DFT results

HSE06 on r2SCAN+rVV10 geometries gives γ-InSe in space group R3m with Si on 6.25% of its In sites, N(Si) = 1.1×10²¹ cm⁻³ (bulk layered crystal, periodic array of neutral dopants, site beside 3 Se and 1 In (in its layer's upper half, along z), at the undoped r2SCAN+rVV10 lattice, site symmetry 3m, no spin-orbit coupling) (remark: this method missed its lab check; another form is close in energy, and other methods may prefer it) an increase in the optical gap ΔEg,opt (undoped host, rigid bands, equal electron density) of 1.026 eV, a rigid-band electron optical effective mass of the undoped host at equal carrier density of 0.389 m0 and an unscreened intraband plasma energy ħω_p of the dopant-free host with the Fermi level rigidly shifted to the same electron density of 1.94 eV.
DFT (r2SCAN) predicts that InSb:Te (F-43m, N_Te = 2.3×10²⁰ cm⁻³, 1.56% of Sb sites) (periodic array of neutral dopants, at the undoped r2SCAN+rVV10 lattice, no spin-orbit coupling) (remark: the same calculation in HSE06 missed its lab check) has an increase in the optical gap ΔEg,opt (undoped host, rigid bands, equal electron density) of 0.889 eV, a rigid-band electron optical effective mass of the undoped host at equal carrier density of 0.161 m0 and an unscreened intraband plasma energy ħω_p of the dopant-free host with the Fermi level rigidly shifted to the same electron density of 1.39 eV.
DFT (r2SCAN) gives InSb:Si (F-43m, N_Si = 9.0×10²⁰ cm⁻³, 6.25% of In sites) (periodic array of neutral dopants, at the undoped r2SCAN+rVV10 lattice, no spin-orbit coupling) (remark: the same calculation in HSE06 missed its lab check) an increase in the optical gap ΔEg,opt (undoped host, rigid bands, equal electron density) of 1.156 eV, a rigid-band electron optical effective mass of the undoped host at equal carrier density of 0.205 m0 and an unscreened intraband plasma energy ħω_p of the dopant-free host with the Fermi level rigidly shifted to the same electron density of 2.46 eV.
LAK on r2SCAN geometries predicts that Ti-doped InGaZnO4 (R3m, 25% of Zn sites substituted, 3.1×10²¹ cm⁻³) (crystal with Ga and Zn in separate layers, periodic array of neutral dopants, at the undoped r2SCAN lattice, site symmetry m, no spin-orbit coupling) (remark: the same calculation in HSE06 missed its lab check; another form is close in energy, and other methods may prefer it) has an increase in the optical gap ΔEg,opt (undoped host, rigid bands, equal electron density) of 1.960 eV, a rigid-band electron optical effective mass of the undoped host at equal carrier density of 0.646 m0 and an unscreened intraband plasma energy ħω_p of the dopant-free host with the Fermi level rigidly shifted to the same electron density of 2.56 eV.
TASK on r2SCAN geometries predicts that MgZnO2:Ce (Pmc2₁, No. 26) with Ce substituting for 3.12% of the Zn (6.6×10²⁰ cm⁻³) (ordered alloy, periodic array of neutral dopants, at the undoped r2SCAN lattice, no spin-orbit coupling) (remark: the same calculation in HSE06 missed its lab check) has an increase in the optical gap ΔEg,opt (undoped host, rigid bands, equal electron density) of 0.695 eV, a rigid-band electron optical effective mass of the undoped host at equal carrier density of 0.459 m0 and an unscreened intraband plasma energy ħω_p of the dopant-free host with the Fermi level rigidly shifted to the same electron density of 1.41 eV.
DFT (r2SCAN) predicts that crystalline germanium (Fd-3m) with 3.4×10²⁰ cm⁻³ of vanadium impurities occupying 0.781% of the lattice sites (periodic array of neutral dopants, at the undoped r2SCAN lattice, no spin-orbit coupling, conduction band edge taken at L) (remark: the same calculation in HSE06 missed its lab check) has a shift of the absorption edge to higher energy in the dopant-free host with the same number of holes in jellium of 0.420 eV, a hole optical mass in the jellium-doped pure host at equal carrier density of 0.267 m0 and a bare plasma energy of the undoped host with the same number of holes in jellium of 1.33 eV.
DFT (r2SCAN) gives InAs (F-43m) with 6.25% of the In atoms replaced by Hg (1.1×10²¹ cm⁻³) (periodic array of neutral dopants, at the undoped r2SCAN+rVV10 lattice, no spin-orbit coupling) (remark: the same calculation in HSE06 missed its lab check) a ΔEBM (pristine host, rigid-band model, equal hole density) of 0.555 eV, a conductivity effective mass of the undoped host with the same number of holes in the rigid-band model of 0.499 m0 and an unscreened plasma frequency ħω_p (rigid-band model of the undoped host, same hole density) of 1.75 eV.
LAK on r2SCAN geometries predicts that GaAlAs2 (space group P-4m2) in which S replaces 1.56% of the As atoms (3.4×10²⁰ cm⁻³) (ordered alloy, periodic array of neutral dopants, at the undoped r2SCAN lattice, no spin-orbit coupling) (remark: the same calculation in HSE06 missed its lab check) has an increase in the optical gap ΔEg,opt (undoped host, rigid bands, equal electron density) of 0.184 eV, a rigid-band electron optical effective mass of the undoped host at equal carrier density of 0.311 m0 and an unscreened intraband plasma energy ħω_p of the dopant-free host with the Fermi level rigidly shifted to the same electron density of 1.23 eV.
DFT (r2SCAN) gives ZnTe (F-43m) with Al on 3.12% of the Zn sites (5.6×10²⁰ cm⁻³) (periodic array of neutral dopants, at the undoped r2SCAN+rVV10 lattice, no spin-orbit coupling) (remark: the same calculation in HSE06 missed its lab check) an increase in the optical gap ΔEg,opt (undoped host, rigid bands, equal electron density) of 0.631 eV, a rigid-band electron optical effective mass of the undoped host at equal carrier density of 0.251 m0 and an unscreened intraband plasma energy ħω_p of the dopant-free host with the Fermi level rigidly shifted to the same electron density of 1.75 eV.
LAK on r2SCAN geometries gives CdTe:Cl (F-43m, N_Cl = 9.0×10²⁰ cm⁻³, 6.25% of Te sites) (periodic array of neutral dopants, at the undoped r2SCAN+rVV10 lattice, no spin-orbit coupling) (remark: the same calculation in HSE06 missed its lab check) an increase in the optical gap ΔEg,opt (undoped host, rigid bands, equal electron density) of 1.209 eV, a rigid-band electron optical effective mass of the undoped host at equal carrier density of 0.363 m0 and an unscreened intraband plasma energy ħω_p of the dopant-free host with the Fermi level rigidly shifted to the same electron density of 1.85 eV.
DFT (r2SCAN) predicts that Ge (Fd-3m) with Mg on 0.781% of the Ge sites (3.4×10²⁰ cm⁻³) (periodic array of neutral dopants, at the undoped r2SCAN lattice, no spin-orbit coupling, conduction band edge taken at L) (remark: the same calculation in HSE06 missed its lab check; the band is ill-defined at some k-points) has a doping-induced increase in optical bandgap of 0.466 eV.
TASK on r2SCAN geometries gives GaSb:Ca (F-43m, N_Ca = 5.5×10²⁰ cm⁻³, 3.12% of Ga sites) (periodic array of neutral dopants, at the undoped r2SCAN+rVV10 lattice, site symmetry 3m, no spin-orbit coupling) (remark: the same calculation in HSE06 missed its lab check; another form is close in energy, and other methods may prefer it) a ΔEBM (pristine host, rigid-band model, equal hole density) of 0.504 eV, a conductivity effective mass of the undoped host with the same number of holes in the rigid-band model of 0.306 m0 and an unscreened plasma frequency ħω_p (rigid-band model of the undoped host, same hole density) of 1.57 eV.
DFT (r2SCAN) predicts that monoclinic Ga2O3 (β phase, C2/m) with a substitutional Ti density of 6.3×10²⁰/cm³ (1.67% of the Ga lattice sites) (periodic array of neutral dopants, site beside 6 O, at the undoped r2SCAN lattice, no spin-orbit coupling) (remark: the same calculation in HSE06 missed its lab check; dopant states pin the Fermi level, so the carrier count is an estimate) has an increase in the optical gap ΔEg,opt (undoped host, rigid bands, equal electron density) of 0.319 eV, a rigid-band electron optical effective mass of the undoped host at equal carrier density of 0.305 m0 and an unscreened intraband plasma energy ħω_p of the dopant-free host with the Fermi level rigidly shifted to the same electron density of 0.738 eV.
HSE06 on r2SCAN geometries predicts that cubic ZnS (F-43m) with Al on 6.25% of the Zn sites (1.6×10²¹ cm⁻³) (periodic array of neutral dopants, at the undoped r2SCAN lattice, no spin-orbit coupling) (remark: this method missed its lab check; the sampled k-points may miss some valleys) has an absorption-edge blueshift for the pristine host with as many added electrons and a uniform compensating background of 1.252 eV, an optical effective mass of the undoped host with the same number of electrons added in a jellium background of 0.462 m0 and an unscreened plasma energy Ep of the undoped host with an equal conduction-electron density on a uniform positive background of 2.18 eV.
DFT (r2SCAN) gives ZnTe:Cu (F-43m, N_Cu = 5.6×10²⁰ cm⁻³, 3.12% of Zn sites) (periodic array of neutral dopants, at the undoped r2SCAN+rVV10 lattice, no spin-orbit coupling) (remark: the same calculation in HSE06 missed its lab check) a ΔEBM (pristine host, rigid-band model, equal hole density) of 0.290 eV, a conductivity effective mass of the undoped host with the same number of holes in the rigid-band model of 0.522 m0 and an unscreened plasma frequency ħω_p (rigid-band model of the undoped host, same hole density) of 1.21 eV.
DFT (r2SCAN) predicts that ZnSe:As (F-43m, N_As = 6.9×10²⁰ cm⁻³, 3.12% of Se sites) (periodic array of neutral dopants, at the undoped r2SCAN lattice, no spin-orbit coupling) (remark: the same calculation in HSE06 missed its lab check) has a doping-induced increase in optical bandgap of 0.122 eV.
LAK on r2SCAN+rVV10 geometries predicts that γ-InSe (R3m) doped with P on 3.12% of the Se sites (5.3×10²⁰ cm⁻³) (bulk layered crystal, periodic array of neutral dopants, site beside 3 In (in its layer's lower half, along z), at the undoped r2SCAN+rVV10 lattice, site symmetry 3m, no spin-orbit coupling) (remark: the same calculation in HSE06 missed its lab check; another form is close in energy, and other methods may prefer it) has a doping-induced increase in optical bandgap of 0.483 eV, an optical effective mass of holes m*_opt of 0.571 m0 and a bare plasma energy of 1.13 eV.
TASK on r2SCAN geometries predicts that InP:Ca (F-43m, N_Ca = 3.1×10²⁰ cm⁻³, 1.56% of In sites) (periodic array of neutral dopants, at the undoped r2SCAN+rVV10 lattice, no spin-orbit coupling) (remark: the same calculation in HSE06 missed its lab check) has a ΔEBM (pristine host, rigid-band model, equal hole density) of 0.213 eV, a conductivity effective mass of the undoped host with the same number of holes in the rigid-band model of 0.487 m0 and an unscreened plasma frequency ħω_p (rigid-band model of the undoped host, same hole density) of 0.932 eV.